Computed values

According to r2SCAN+rVV10 with HSE06 band edges, interstitial N in cristobalite-like GeSe2 (I-42d) (with the pure elements as reservoirs) (remark: a lower state may be missing; not checked against measurements) has a formation energy with Fermi level in mid gap of 2.25 eV and a most stable charge with Fermi level in mid gap of 0.00 e.
At the HSE level, C_i in orthorhombic antimony selenide (Pnma) (with the pure elements as reservoirs) (remark: a lower state may be missing; not checked against measurements) shows a formation energy with Fermi level in mid gap of 3.35 eV, a most stable charge with Fermi level in mid gap of -2 e, a formation energy with Fermi level at valence band top (charge +4) of 1.32 eV, a formation energy with Fermi level at valence band top (charge +2) of 1.99 eV and a formation energy with Fermi level at valence band top (charge -2) of 4.80 eV.
At the rev-vdW-DF2 with HSE06 band edges level, Ar_i in 2H-molybdenum diselenide (P63/mmc) (with the pure elements as reservoirs) (remark: a lower state may be missing; not converged with the cell's size; not checked against measurements) shows a formation energy with Fermi level in mid gap of 3.40 eV and a most stable charge with Fermi level in mid gap of 0.00 e.
According to r2SCAN+rVV10 with HSE06 band edges, Bi_Cd in CdMg3Te4 (P-43m) (an ordered alloy, in the growth that favours it most, with chemical potentials relative to the elements of 0 eV for Bi and -0.59 eV for Cd) (remark: not checked against measurements) has a formation energy with Fermi level in mid gap of 1.03 eV.
At the r2SCAN with HSE06 band edges level, Re on Hf's site in HfZrO4 (P21) (an ordered alloy, with the pure elements as reservoirs) (remark: not checked against measurements) shows a formation energy with Fermi level in mid gap of 7.66 eV and a most stable charge with Fermi level in mid gap of 1 e.
According to r2SCAN with HSE06 band edges, Bi_In in AlInP2 (P-4m2) (with the pure elements as reservoirs) (remark: not checked against measurements) has a formation energy with Fermi level in mid gap of 2.25 eV and a most stable charge with Fermi level in mid gap of 0.00 e.
At the rev-vdW-DF2 with HSE06 band edges level, I_S in 1T-hafnium disulfide (with the pure elements as reservoirs) (remark: not converged with the cell's size; not checked against measurements) shows a formation energy with Fermi level in mid gap of 0.57 eV and a most stable charge with Fermi level in mid gap of 1 e.
At the HSE level, W on Ge's site in alpha-quartz GeO2 (P3121) (with the pure elements as reservoirs) (remark: a hybrid suits this metal reservoir poorly; not checked against measurements) shows a formation energy with Fermi level in mid gap of -0.63 eV.
According to rev-vdW-DF2 with HSE06 band edges, Co_Sr in tausonite (strontium titanate) (with the pure elements as reservoirs) (remark: not checked against measurements) has a formation energy with Fermi level in mid gap of 6.54 eV and a most stable charge with Fermi level in mid gap of 1 e.
At the rev-vdW-DF2 with HSE06 band edges level, Sr_Li in ferroelectric lithium niobate (with the pure elements as reservoirs) (remark: not checked against measurements) shows a formation energy with Fermi level in mid gap of -1.58 eV and a most stable charge with Fermi level in mid gap of 1 e.
According to r2SCAN+rVV10 with HSE06 band edges, Ta_Sb in stibnite antimony trisulfide (on the 4c site with 5 S neighbours at a mean 2.70 Å, with the pure elements as reservoirs) (remark: a lower state may be missing; not checked against measurements) has a formation energy with Fermi level in mid gap of -1.75 eV and a most stable charge with Fermi level in mid gap of 2 e.
According to rev-vdW-DF2 with HSE06 band edges, Ca_Mg in MgSe4Zn3 (P-43m) (an ordered alloy, with the pure elements as reservoirs) (remark: not checked against measurements) has a formation energy with Fermi level in mid gap of -0.41 eV and a most stable charge with Fermi level in mid gap of 0.00 e.
At the rev-vdW-DF2 with HSE06 band edges level, K_Cd in zinc-blende cadmium sulfide (F-43m) (with the pure elements as reservoirs) (remark: not checked against measurements) shows a formation energy with Fermi level in mid gap of 0.76 eV and a most stable charge with Fermi level in mid gap of -1 e.
According to rev-vdW-DF2 with HSE06 band edges, Au on Zr's site in ZrSiO4 (I41/amd) (with the pure elements as reservoirs) (remark: not checked against measurements) has a formation energy with Fermi level in mid gap of 12.80 eV and a most stable charge with Fermi level in mid gap of -2 e.
According to rev-vdW-DF2 with HSE06 band edges, P_As in Al8As7Sb (F-43m) (an ordered alloy, on the 24g site with 4 Al neighbours at a mean 2.47 Å, with the pure elements as reservoirs) (remark: not checked against measurements) has a formation energy with Fermi level in mid gap of -0.22 eV and a most stable charge with Fermi level in mid gap of 0.00 e.
At the r2SCAN with HSE06 band edges level, H_P in AlGa3P4 (P-43m) (an ordered alloy, with the pure elements as reservoirs) (remark: not checked against measurements) shows a formation energy with Fermi level in mid gap of 3.58 eV and a most stable charge with Fermi level in mid gap of 0.00 e.
At the HSE level, Mg_i in Al3As4In (P-43m) (an ordered alloy, with the pure elements as reservoirs) (remark: a lower state may be missing; not checked against measurements) shows a formation energy with Fermi level in mid gap of 1.22 eV, a most stable charge with Fermi level in mid gap of 2 e and a formation energy with Fermi level at valence band top (charge +2) of -0.93 eV.
According to r2SCAN+rVV10 with HSE06 band edges, interstitial W in BiSbTe3 (P2/m) (an ordered alloy, with the pure elements as reservoirs) (remark: an unsure finite-size correction; a lower state may be missing; not checked against measurements) has a formation energy with Fermi level in mid gap of 2.90 eV and a most stable charge with Fermi level in mid gap of 2 e.
At the HSE level, As_Pb in rock-salt lead selenide (Fm-3m) (with the pure elements as reservoirs) (remark: not checked against measurements) shows a formation energy with Fermi level in mid gap of 1.60 eV, a most stable charge with Fermi level in mid gap of 1 e and a formation energy with Fermi level at valence band top (charge +1) of 1.24 eV.
According to rev-vdW-DF2 with HSE06 band edges, W_i in rhombohedral barium titanate (R3m) (with the pure elements as reservoirs) (remark: a lower state may be missing; an unsure finite-size correction; the guest may have taken a host atom's site; not checked against measurements) has a formation energy with Fermi level in mid gap of 1.78 eV and a most stable charge with Fermi level in mid gap of 6 e.
According to r2SCAN with HSE06 band edges, Be_Zr in orthorhombic perovskite lead zirconate (Pbam) (with the pure elements as reservoirs) (remark: not checked against measurements) has a formation energy with Fermi level in mid gap of 5.01 eV and a most stable charge with Fermi level in mid gap of -2 e.
According to rev-vdW-DF2 with HSE06 band edges, P_O in cassiterite (tin dioxide) (with the pure elements as reservoirs) (remark: an unsure finite-size correction; not checked against measurements) has a formation energy with Fermi level in mid gap of 1.89 eV and a most stable charge with Fermi level in mid gap of 5 e.
According to r2SCAN+rVV10 with HSE06 band edges, O_i in AlGaSb2 (P-4m2) (an ordered alloy, with the pure elements as reservoirs) (remark: a lower state may be missing; not checked against measurements) has a formation energy with Fermi level in mid gap of -2.06 eV and a most stable charge with Fermi level in mid gap of 0.00 e.
According to HSE, Pb on In's site in In3AlAs4 (P-43m) (an ordered alloy, with the pure elements as reservoirs) (remark: not checked against measurements) has a formation energy with Fermi level in mid gap of 1.02 eV, a most stable charge with Fermi level in mid gap of 1 e and a formation energy with Fermi level at valence band top (charge +1) of 0.51 eV.